Calculated properties

We ran rev-vdW-DF2 on Ir(CO)3 on the (211) surface of iridium and found that its shortest bond from adsorbate Ir to surface Ir is 2.76 Å, its shortest bond from adsorbate C to surface Ir is 2.04 Å, its longest Ir-C bond length within the adsorbate is 2.05 Å and its longest C-O bond length within the adsorbate is 1.18 Å.